DFT results

Crystal; Space group; Method; Logarithmic mean energy of the phonons that couple in r2SCAN [meV]; Product of λ and the phonons' mean square energy in r2SCAN [meV²]
Pd8Pb; I4/mmm; DFT-r2SCAN; 10.9; 48